| Compound | Symmetry | Case | Functional | Remark | Result |
|---|---|---|---|---|---|
| Al3FeSi2Zr3 | P-62m, hexagonal | - | r2SCAN+rVV10 | - | D(E) averaged from about 0.2 eV below to about 0.2 eV above EF 0.598 states/eV per atom |
| LaPdNiSb2 | P4/nmm | (100) surface, 4.6 Å film | BEEF-vdW | - | D(E) averaged from about 0.2 eV below to about 0.2 eV above EF 0.572 states/eV per atom |
| Au2Zn4Zr3 | C2/m, monoclinic | - | BEEF-vdW | - | D(E) averaged from about 0.2 eV below to about 0.2 eV above EF 0.658 states/eV per atom |
| Nb3Ta10 (010) surface | P-1, triclinic | thickness t = 16.2 Å | r2SCAN meta-GGA | - | D(E) averaged from about 0.2 eV below to about 0.2 eV above EF 1.258 states/eV per atom |
| C4OTi5 (010) surface | Immm, orthorhombic | thickness t = 8.5 Å | DFT-LDA | - | D(E) averaged from about 0.2 eV below to about 0.2 eV above EF 0.216 states/eV per atom |
| SrMgPdAg | R3m | (11-20) surface, 9.2 Å film | HSE06 hybrid DFT | doubtful | D(E) averaged from about 0.2 eV below to about 0.2 eV above EF 0.412 states/eV per atom |
| Al2Co2Ni3 (100) surface | C2/m, monoclinic | thickness t = 7.5 Å | AM05 | - | D(E) averaged from about 0.2 eV below to about 0.2 eV above EF 1.149 states/eV per atom; near-EF spin polarization -52.32 %; maximum spin magnetic moment on a single atom 1.522 μ_B |
| Pd2ScY (110) surface | P4/mmm, tetragonal | thickness t = 9.5 Å | DFT-LDA | doubtful | D(E) averaged from about 0.2 eV below to about 0.2 eV above EF 0.705 states/eV per atom |
| Cu5Rh (010) surface | C2/m, monoclinic | thickness t = 5.4 Å | r2SCAN+SOC | - | D(E) averaged from about 0.2 eV below to about 0.2 eV above EF 0.572 states/eV per atom |
| HfNb2Ge | - | (001) film, about 8 Å thick (on the ordered crystal's own axes), with Zr for the outermost Nb | HSE06 hybrid DFT | - | D(E) averaged from about 0.2 eV below to about 0.2 eV above EF 0.747 states/eV per atom |
| CaNNiP (100) surface | P4/nmm, tetragonal | thickness t = 9.0 Å | r2SCAN meta-GGA | - | D(E) averaged from about 0.2 eV below to about 0.2 eV above EF 0.427 states/eV per atom |
| LaPtGe2 | Cmcm | (001) surface, 8.8 Å film | SG4 | - | D(E) averaged from about 0.2 eV below to about 0.2 eV above EF 0.505 states/eV per atom |
| Ga3Ge2IrMg3 (10-10) surface | P-62m, hexagonal | thickness t = 17.7 Å | r2SCAN+rVV10 | - | D(E) averaged from about 0.2 eV below to about 0.2 eV above EF 0.345 states/eV per atom |
| NiZn3Zr2 (10-10) surface | P6_3/mmc, hexagonal | thickness t = 8.8 Å | DFT (PBEsol) | - | D(E) averaged from about 0.2 eV below to about 0.2 eV above EF 0.930 states/eV per atom; near-EF spin polarization 1.65 %; maximum spin magnetic moment on a single atom 0.381 μ_B |
| STeW (110) surface | F-43m, cubic | thickness t = 9.0 Å | v2-sregTM | - | D(E) averaged from about 0.2 eV below to about 0.2 eV above EF 0.429 states/eV per atom |
| IrLa2Pd (110) surface | P4/mmm, tetragonal | thickness t = 5.0 Å | HSE06 hybrid DFT | doubtful | D(E) averaged from about 0.2 eV below to about 0.2 eV above EF 0.447 states/eV per atom |
| AgSr5Zn4 (110) surface | P4/mmm, tetragonal | thickness t = 10.7 Å | r2SCAN meta-GGA | doubtful | D(E) averaged from about 0.2 eV below to about 0.2 eV above EF 0.881 states/eV per atom |
| NiPt3Ta | C2/c, monoclinic | - | r2SCAN+rVV10 | - | D(E) averaged from about 0.2 eV below to about 0.2 eV above EF 0.828 states/eV per atom |
| CrB-type YSi | Cmcm | - | HSE06 hybrid DFT | - | D(E) averaged from about 0.2 eV below to about 0.2 eV above EF 0.408 states/eV per atom; mean magnitude of the group velocity on the Fermi surface 5.474 10⁵ m/s |
| ScTiCo2 | Fm-3m | (110) surface, 6.4 Å film | DFT (PBEsol) | doubtful | D(E) averaged from about 0.2 eV below to about 0.2 eV above EF 0.838 states/eV per atom |
| CrMn2Co | P4/mmm | (110) surface, 8.1 Å film | optPBE-vdW | doubtful | D(E) averaged from about 0.2 eV below to about 0.2 eV above EF 0.893 states/eV per atom; near-EF spin polarization -1.83 %; maximum spin magnetic moment on a single atom 2.819 μ_B |
| TaTiW2 (010) surface | Imm2, orthorhombic | thickness t = 6.8 Å | WC | - | D(E) averaged from about 0.2 eV below to about 0.2 eV above EF 1.170 states/eV per atom |
| As2HfNi7 (100) surface | I4/mmm, tetragonal | thickness t = 5.6 Å | DFT-LDA | - | D(E) averaged from about 0.2 eV below to about 0.2 eV above EF 0.718 states/eV per atom |
| AgBa2Si | - | slab cut parallel to the (11-20) plane, around 9 Å in thickness, indices relative to the ordered structure's axes, outermost Ag exchanged for Au | DFT (PBEsol) | - | D(E) averaged from about 0.2 eV below to about 0.2 eV above EF 0.760 states/eV per atom |
| Al4Ga2La (100) surface | Cmmm, orthorhombic | thickness t = 4.2 Å | HSE06 hybrid DFT | doubtful | D(E) averaged from about 0.2 eV below to about 0.2 eV above EF 0.314 states/eV per atom |
| AgCo2Ru (11-20) surface | P3m1, trigonal | thickness t = 3.9 Å | DFT-LDA | - | D(E) averaged from about 0.2 eV below to about 0.2 eV above EF 1.490 states/eV per atom; near-EF spin polarization -36.03 %; maximum spin magnetic moment on a single atom 1.908 μ_B |
| Pt4Ti | - | slab cut parallel to the (001) plane, around 14 Å in thickness, indices relative to the ordered structure's axes, outermost Pt exchanged for Au | r2SCAN meta-GGA | - | D(E) averaged from about 0.2 eV below to about 0.2 eV above EF 0.761 states/eV per atom |
| MgPd4Sc2Sn (11-20) surface | R-3m, rhombohedral | thickness t = 4.6 Å | WC | doubtful | D(E) averaged from about 0.2 eV below to about 0.2 eV above EF 0.502 states/eV per atom |
| Ga3Y (111) surface | Pm-3m, cubic | thickness t = 9.7 Å | WC | - | D(E) averaged from about 0.2 eV below to about 0.2 eV above EF 0.430 states/eV per atom |
| Au3MgZr2 (101) surface | P4/mmm, tetragonal | thickness t = 11.9 Å | vdW-DF3-opt2 | - | D(E) averaged from about 0.2 eV below to about 0.2 eV above EF 0.842 states/eV per atom |
| Cl2OOs | Immm, orthorhombic | nanosheet, 1 monolayer | rVV10 | - | D(E) averaged from about 0.2 eV below to about 0.2 eV above EF 0.233 states/eV per atom |
| Ba5Mg | P4/mmm, tetragonal | - | AM05 | - | D(E) averaged from about 0.2 eV below to about 0.2 eV above EF 1.190 states/eV per atom |